First-principles data

With DFT-HSE06, we obtain for Mg replacing Si next to B replacing Si in quartz (SiO2) (space group No. 154) (charge 0, spin 1/2, about C1 symmetry, nucleus: O with 1 O at 1.33 Å and 1 Mg at 2.12 Å, part of the defect and with the most spin) a principal component of A(¹⁷O) with the smallest absolute value of 60.1 MHz, an oxygen-17 hyperfine interaction tensor eigenvalue with the middle absolute value of 61.5 MHz, a ¹⁷O HFC principal value A_ii (greatest in magnitude) of -275 MHz and a core spin-polarisation contribution to A_iso(¹⁷O) of 92.9 MHz.
With DFT-HSE06, we obtain for Li replacing In in c-In2O3 (charge -1, spin 1/2, on the In site with 6 O at a mean 2.19 Å, about C1 symmetry, nucleus: O with 4 In at 2.16 to 2.28 Å, 2.64 Å from the atom with the most spin) (remark: this charge is never the stable one) a principal component of A(¹⁷O) with the smallest absolute value of 0.57 MHz, an oxygen-17 hyperfine interaction tensor eigenvalue with the middle absolute value of 0.97 MHz, a ¹⁷O HFC principal value A_ii (greatest in magnitude) of -42.2 MHz and a core spin-polarisation contribution to A_iso(¹⁷O) of 12.2 MHz.
Calculations on a vacancy of Al in α-Al2O3 (space group R-3c) (charge -2, spin 1/2, about C1 symmetry, nucleus: O with 4 Al at 1.86 to 2.04 Å, 2.5 Å from the atom with the most spin) with DFT-HSE06 yield a principal component of A(¹⁷O) with the smallest absolute value of 2.30 MHz, an oxygen-17 hyperfine interaction tensor eigenvalue with the middle absolute value of 2.41 MHz, a ¹⁷O HFC principal value A_ii (greatest in magnitude) of -53.4 MHz and a core spin-polarisation contribution to A_iso(¹⁷O) of 15.3 MHz.
Calculations on Li at an interstitial site in monoclinic HfO2 (space group No. 14) (charge 0, spin 1/2, about C1 symmetry, nucleus: O with 4 Hf at 2.13 to 2.25 Å, 3.82 Å from the atom with the most spin) with DFT-HSE06 (remark: this charge is never the stable one) yield a principal component of A(¹⁷O) with the smallest absolute value of 0.35 MHz, an oxygen-17 hyperfine interaction tensor eigenvalue with the middle absolute value of 0.84 MHz, a ¹⁷O HFC principal value A_ii (greatest in magnitude) of -10.3 MHz and a core spin-polarisation contribution to A_iso(¹⁷O) of 2.22 MHz.
Calculations on N replacing O next to Al replacing Ga in indium gallium zinc oxide InGaZnO4 (space group No. 10) (Ga and Zn ordered in rows, charge +2, spin 1/2, on the O site with 2 Ga and 2 Zn at a mean 1.99 Å, about Cs symmetry, nucleus: O with 2 Ga at 1.87 to 2.17 Å and 2 Zn at 1.97 to 2.00 Å, 3.29 Å from the atom with the most spin, mean of 2 alike) with DFT-HSE06 yield a principal component of A(¹⁷O) with the smallest absolute value of -0.80 MHz, an oxygen-17 hyperfine interaction tensor eigenvalue with the middle absolute value of -0.86 MHz, a ¹⁷O HFC principal value A_ii (greatest in magnitude) of -7.81 MHz and a core spin-polarisation contribution to A_iso(¹⁷O) of 1.80 MHz.
With DFT-HSE06, we obtain for a Hf vacancy defect in hafnium zirconium oxide HfZrO4 (space group No. 7) (polar orthorhombic phase, Hf and Zr in alternate (001) planes, charge -3, spin 1/2, about C1 symmetry, nucleus: O with 2 Zr at 2.15 to 2.31 Å, 2 Hf at 2.16 to 2.26 Å and 1 O at 2.20 Å, 2.2 Å from the atom with the most spin) (remark: this charge is never the stable one) a principal component of A(¹⁷O) with the smallest absolute value of -25.5 MHz, an oxygen-17 hyperfine interaction tensor eigenvalue with the middle absolute value of -25.6 MHz, a ¹⁷O HFC principal value A_ii (greatest in magnitude) of -114 MHz and a core spin-polarisation contribution to A_iso(¹⁷O) of 24.6 MHz.
With DFT-HSE06, we obtain for In on Zn's site next to a vacancy of Zn in wurtzite ZnO (space group P63mc) (charge 0, spin 1/2, about C1 symmetry, nucleus: O with 3 Zn at 2.00 to 2.01 Å, with the most spin) a principal component of A(¹⁷O) with the smallest absolute value of 70.8 MHz, an oxygen-17 hyperfine interaction tensor eigenvalue with the middle absolute value of 70.9 MHz, a ¹⁷O HFC principal value A_ii (greatest in magnitude) of -308 MHz and a core spin-polarisation contribution to A_iso(¹⁷O) of 109 MHz.
Calculations on N on O's site in anatase TiO2 (space group I41/amd) (charge 0, spin 1/2, about C2v symmetry, nucleus: O with 3 Ti at 1.92 to 2.00 Å, 2.52 Å from the atom with the most spin, mean of 2 alike) with DFT-HSE06 (remark: this charge is never the stable one) yield a principal component of A(¹⁷O) with the smallest absolute value of -0.36 MHz, an oxygen-17 hyperfine interaction tensor eigenvalue with the middle absolute value of 1.40 MHz, a ¹⁷O HFC principal value A_ii (greatest in magnitude) of -6.18 MHz and a core spin-polarisation contribution to A_iso(¹⁷O) of 2.15 MHz.